Simulation summary

Q: What does r2SCAN-D4//ωB97X-D3(BJ) give for the gas-phase dissociative ionization e⁻ + SiMe(NMe2)3 → Si(NMe2)3 + CH3⁺ + 2 e⁻ (remark: not checked against measurements)?
A: The thermodynamic threshold energy at 0 K is 13.71 eV.

Q: What does ωB97M-V//ωB97X-D3(BJ) give for the gas-phase ion-pair formation e⁻ + RuI(CO) → Ru(CO)⁺ + I⁻ + e⁻ (remark: not checked against measurements; a ground state's spin is unsure)?
A: The thermodynamic threshold energy at 0 K is 6.85 eV.

Task: estimate the PBE0-D3(BJ)//ωB97X-D3(BJ) result for the gas-phase reaction e + WCl(NH2) → W(NH2) + Cl⁺ + 2e (remark: not checked against measurements; a ground state's spin is unsure).
Answer: thermodynamic threshold energy at 0 K 17.81 eV

Task: estimate the B2GP-PLYP-D3(BJ)//ωB97X-D3(BJ) result for the gas-phase ion-pair formation e⁻ + AsO2Cl → AsO2⁺ + Cl⁻ + e⁻ (remark: not checked against measurements).
Answer: thermodynamic threshold energy at 0 K 9.79 eV

Q: What does ωB97M-V//ωB97X-D3(BJ) give for the gas-phase ion-pair formation e⁻ + MeNHNH2 → CH3NHNH⁺ + H⁻ + e⁻ (parent molecule: methylhydrazine) (remark: not checked against measurements)?
A: The thermodynamic threshold energy at 0 K is 9.62 eV.

Task: estimate the r2SCAN-D4//ωB97X-D3(BJ) result for dissociative electron capture by gaseous WF3(OH) to give WF2(OH)⁻ and atomic fluorine (remark: not checked against measurements).
Answer: thermodynamic threshold energy at 0 K 4.62 eV

Task: estimate the CCSD(T)//ωB97X-D3(BJ) result for the gas-phase dissociative ionization e⁻ + InMe(O2CH) → In(O2CH)⁺ + CH3 + 2 e⁻ (remark: not checked against measurements).
Answer: thermodynamic threshold energy at 0 K 9.82 eV

Task: estimate the B2GP-PLYP-D3(BJ)//ωB97X-D3(BJ) result for dissociative electron capture by gaseous AsH(OH) to give As(OH)⁻ and atomic hydrogen (remark: not checked against measurements).
Answer: thermodynamic threshold energy at 0 K 2.00 eV

Task: estimate the B2GP-PLYP-D3(BJ)//ωB97X-D3(BJ) result for the gas-phase dissociative electron attachment e⁻ + MoCpCl → MoCl⁻ + Cp (remark: not checked against measurements; a ground state's spin is unsure).
Answer: thermodynamic threshold energy at 0 K 3.05 eV

Task: estimate the PBE0-D3(BJ)//ωB97X-D3(BJ) result for the gas-phase dissociative electron attachment e⁻ + SiF2ClBr → SiF2Cl⁻ + Br (remark: not checked against measurements).
Answer: thermodynamic threshold energy at 0 K 1.54 eV

Task: estimate the B2GP-PLYP-D3(BJ)//ωB97X-D3(BJ) result for the HfCl⁺ + Br + 2e⁻ channel in electron ionization of gaseous HfClBr (remark: not checked against measurements).
Answer: thermodynamic threshold energy at 0 K 11.57 eV

Q: What does CCSD(T)//ωB97X-D3(BJ) give for the gas-phase dissociative electron attachment e⁻ + TeCl(OiPr) → Te(OiPr) + Cl⁻ (remark: not checked against measurements)?
A: The thermodynamic threshold energy at 0 K is -0.80 eV.

Task: estimate the B2GP-PLYP-D3(BJ)//ωB97X-D3(BJ) result for the SiCl⁺ + Br + 2e⁻ channel in electron ionization of gaseous SiClBr (remark: not checked against measurements).
Answer: thermodynamic threshold energy at 0 K 10.97 eV

Q: What does B2GP-PLYP-D3(BJ)//ωB97X-D3(BJ) give for the gas-phase dissociative ionization e⁻ + ZrF2(OH)2 → ZrF2(OH)⁺ + OH + 2 e⁻ (remark: not checked against measurements)?
A: The thermodynamic threshold energy at 0 K is 12.86 eV.

Task: estimate the ωB97M-V//ωB97X-D3(BJ) result for the gas-phase dissociative ionization e⁻ + IrCp(CO)(OH2) → Ir(CO)(OH2) + Cp⁺ + 2 e⁻ (remark: not checked against measurements).
Answer: thermodynamic threshold energy at 0 K 11.16 eV

Q: What does CCSD(T)//ωB97X-D3(BJ) give for the AsH(OH)⁺ + H + 2e⁻ channel in electron ionization of gaseous AsH2(OH) (remark: not checked against measurements)?
A: The thermodynamic threshold energy at 0 K is 11.21 eV.